Crystal  Symmetry  Case  Method  Remark  Result
clean Ru(0001) single-crystal surface  -  ordered monolayer of the phosphonic acid C12H24F3O3P (R-PO(OH)2 → RPO3H* + ½ H2, R = 12,12,12-trifluorododecyl)  BEEF-vdW on rev-vdW-DF2 geometries  not checked against measurements; a small difference, which magnifies errors  reaction energy per additional molecule as coverage goes from 3.17 to 3.97 nm⁻² (negative if favourable) -2.3 eV; reaction energy per additional molecule as coverage goes from 3.97 to 4.54 nm⁻² (negative if favourable) -1.4 eV
an O vacancy near the interface of amorphous Al2O3 on amorphous In3GaZn2O8  -  0.4 Å into the amorphous Al2O3 from interface 1  HSE06 hybrid DFT  one site in one model; shallow levels aren't counted; a lower structure may be missing  stable defect charge from VBM to CBM of amorphous In3GaZn2O8 2 e
HfO2  Pca21  substitutional carbon impurity at the oxygen site (C_O), charge +1, spin 1/2, on the O site with 4 Hf at a mean 2.18 Å, about C1 symmetry, nucleus: O with 3 Hf at 2.04 to 2.22 Å, 2.56 Å from the atom with the most spin  DD-PBE0 on HSE06 geometries  the electron may be partly the host's own  ¹⁷O isotropic hyperfine coupling constant -20.5 MHz; oxygen-17 anisotropic hyperfine constant b, defined by A∥ = a + 2b -6.66 MHz; quadrupolar coupling constant χ of oxygen-17 1.90 MHz; spin density integrated over the atom's Voronoi cell 0.044 electrons
layered hexagonal (held flat) AlN with Lu on 33.3% of the cation sites  -  clamped to the wurtzite phase's (0001) plane at +2% biaxial strain, one quasi-random Al32Lu16N48 cell  r2SCAN meta-GGA  not checked against measurements  total energy relative to the wurtzite-structure film 212.0 meV per formula unit
bare C54-phase TiSi2(001)  -  Hf atom (bonded to 4 N, and to 2 Si of the surface) of intact adsorbed Hf(NMe2)4, coverage 0.64 per nm²  PBEsol ΔSCF on r²SCAN+rVV10 geometries  its lab check passed, but had no case like this; the thin slab distorts; the surface is metastable, as it has a lower form; its calibration, in a metal, may not carry over; less sure for a transition metal in a compound  binding energy Eb of the hafnium 4f7/2 level with respect to the Fermi energy after calibration to one experimental line 15.18 eV
InGaZnO4 (amorphous, quench rate = 3 K/ps)  -  O atom (bonded to 1 In and 2 Zn at 1.90 to 2.09 Å), defect-free, quenched sample 7  HSE06 on r²SCAN geometries  such values missed their lab check; a learned potential made the glass; the sign means little, as η is near 1  ¹⁷O quadrupolar coupling constant C_Q -4.49 MHz
[Mg(OH)2(H2O)4](aq)  -  octahedral, singlet  B3LYP-D4/C-PCM with 12 explicit outer waters  -  d_avg(Mg–OH) 2.030 Å; average Mg–OH₂ bond length 2.167 Å; average hydrogen-bond number ⟨NHB⟩ (donor: solute, acceptor: outer waters) 9; mean number of hydrogen bonds donated to the solute by outer-shell water molecules 6.5
the gas-phase dissociative electron attachment e⁻ + AlH2Et → AlH2 + C2H5⁻  -  -  PBE0-D3(BJ)//ωB97X-D3(BJ)  not checked against measurements  thermodynamic threshold (T = 0 K) 3.46 eV
amorphous In-Ga-Zn oxide (In:Ga:Zn = 1:1:4)  -  Zn atom (bonded to 4 O; 3.07 Å from the defect) at interstitial H (charge -1; as H on metal; nearest metals Ga at 1.5 Å, In at 2.3 Å, Zn at 2.5 Å, Zn at 2.5 Å and Zn at 3.1 Å)  r2SCAN meta-GGA  such values missed their lab check; a learned potential made the glass; usually not the lowest form at this charge; includes a lasting rearrangement of the glass  ⁶⁷Zn quadrupole coupling constant (C_Q) -24.0 MHz; quadrupolar asymmetry parameter ηQ 0.74
β-Si3N4(0001) termination carrying 6.0 NH2 + 6.0 NH per nm²  -  C atom (bonded to H, O and 2 C) of intact adsorbed AlMe2(OiPr), coverage 0.67 per nm²  PBEsol ΔSCF on r²SCAN+rVV10 geometries  not checked against measurements  ΔEB(C 1s) relative to C bound to H, O and 2 C in the free Me2Al(OiPr) molecule -1.79 eV
gas-phase ligand exchange Cu(iPr-amd) + AlH3 → CuH + AlH2(iPr-amd)  -  iPr-amd: N,N'-diisopropylacetamidinate  PW6B95-D3(BJ)//ωB97X-D3(BJ)  not checked against measurements  ΔHr(T = 298 K) -151.8 kJ/mol
hydrogen interstitial (H_i) in a-In-Ga-Zn-O with In:Ga:Zn = 1:1:2  -  Fermi level at the conduction band minimum, against ½H2  HISS  a learned potential made the glass; not checked against measurements; some of its traps are shallow in r2SCAN, and may ionise in a larger cell  σ(E_f) over sites, q = -1 0.42 eV
clean RuAl(110) with adsorbed CO  -  coverage 1.00 per nm², intact  RPBE  the same calculation in r2SCAN+rVV10 missed its lab check  adsorption energy, defined as E(adsorbate/surface) − E(surface) − E(free adsorbate) -1.92 eV
alpha-quartz SiO2  P3221  interstitial Si, net spin 1 μB at charge +3 and 0 μB at charge +2  HISS  one charge is never the lowest (negative U); an unsure charge correction; such values missed their lab check  structural relaxation energy of the q = +3 state from the atomic positions of the q = +2 state 1.99 eV; HR factor, q = +3, starting at the q = +2 geometry 48; effective mode energy in charge state +3, one-dimensional +3/+2 configuration coordinate 36 meV; structural relaxation energy of the q = +2 state from the atomic positions of the q = +3 state 1.87 eV; HR factor, q = +2, starting at the q = +3 geometry 56; effective mode energy in charge state +2, one-dimensional +3/+2 configuration coordinate 29 meV
the gas-phase dissociative ionization e⁻ + OsMe3 → OsMe2 + CH3⁺ + 2 e⁻  -  -  ωB97M-V//ωB97X-D3(BJ)  not checked against measurements  thermodynamic threshold (T = 0 K) 12.33 eV
gas-phase reaction Zr(NMe2)3(NEtMe) → ZrH(NMe2)3 + MeN=CHMe  -  -  transition-state theory on r²SCAN-D4//PBE0-D3(BJ)  not checked against measurements; the saddle lies below the separated products  log10 of the HPL rate constant k∞ in s⁻¹ at 200 °C -4.8; log10 of the HPL rate constant k∞ in s⁻¹ at 300 °C -1.7; log10 of the HPL rate constant k∞ in s⁻¹ at 400 °C 0.6
MoCl5/NH3 thermal ALD process for Mo on Mo(111)  -  doses: 10 Pa for 2 s then 100 Pa for 10 s, with 5 s purges  a mean-field microkinetic model on optB88-vdW//rev-vdW-DF2 (worse than guessing on published processes)  this model missed its lab check; saturation is unsure, as dense layers rebuild the surface; etching; that may be false, as this functional puts deposition too far uphill  net GPC (Mo, 300 °C) -1.0 atoms/nm²; net GPC (Mo, 400 °C) -1.4 atoms/nm²
SiMe3Cl adsorbed on bare CoSi2(111), ending in a Si-Co-Si trilayer  -  coverage 0.91 per nm², intact  vdW-DF2  not checked against measurements  adsorption energy, defined as E(adsorbate/surface) − E(surface) − E(free adsorbate) -0.39 eV
gas-phase reaction W(CO)5(py) → W(CO)5 + pyridine  -  py: pyridine  CCSD(T)//PBE0-D3(BJ)  -  DH_298 (bond dissociation enthalpy) 162.9 kJ/mol
SiC  P63mc  Si-site Ti impurity at the basal 30° Shockley partial dislocation with C core, 4H polytype, Burgers vector 1/3⟨1-100⟩, line along ⟨11-20⟩, glide plane (0001), core structure: glide set, with its core atoms paired along the line, one defect per 12.3 Å of line  r2SCAN meta-GGA  -  shortest bond length of Ti at the dislocation core in the 0 charge state 1.97 Å; Löwdin Q(Ti), core site, charge state 0 1.19 e; distance of the lowest-energy site from the dislocation core centre, charge state 0 2.7 Å; excess Voronoi volume of its most stable site in the clean dislocation core, for charge state 0 4.2 %
clean (110) facet of W  -  reaction HfI4 → HfI4* (between the inhibitors) at a full inhibitor layer of (dimethylamino)trimethylsilane (bound by SiMe3(NMe2) → SiC5H14N* + ½ H2; 2.0 per nm²), 1.48 nm² cell  optB88-vdW//r²SCAN+rVV10  not checked against measurements; the inhibitors move aside, over an unknown barrier; the top may be a constrained point on the way into the layer  transition-state level, with the zero of energy at the separated reactants -0.49 eV; activation energy from the adsorbed state 0.14 eV
brookite TiO2 alloyed with Hf on the Ti sublattice (1 Hf per 8 formula units)  -  stress-free, space group P1  r²SCAN+rVV10  not checked against measurements; the brookite cell's phonons weren't tested  mean bond distance around Ti 1.945 Å; effective CN of Ti atoms 5.7; mean bond distance around Hf 2.057 Å; effective CN of Hf atoms 5.9
loss of one H atom from adsorbed SiH2 to the surface, forming SiH* and H*, on Si-terminated Mo5Si3(110)  -  -  rev-vdW-DF2  -  silicon-hydrogen distance in the activated complex (bond being broken) 1.88 Å; imaginary frequency of the transition state (magnitude, rigid slab) 242 cm-1; net adsorbate charge at the transition state from Bader analysis -0.22 e; zero-point energy correction to the forward activation energy -0.06 eV
diffusion of the Mo self-interstitial along the coincidence interface of tetragonal MoSi2(110) with bcc Ta(110)  -  matched at 3:7 surface cells, rotated by 24.7°, Ta strained by 1.4% and -3.1%  r2SCAN meta-GGA  this method missed its lab check; an idealized interface; metastable, as the host can rebuild around the defect; the defect's lowest form includes an antisite, and might come apart; may depend on the cell's width  ΔEm ([-111]) 1.41 eV; in-plane diffusion barrier ⊥ [-111] 1.41 eV; minimum migration barrier over directions, relative to the bulk value 0.03 eV; migration barrier in the easiest direction minus the bulk's, plus the segregation energy -3.66 eV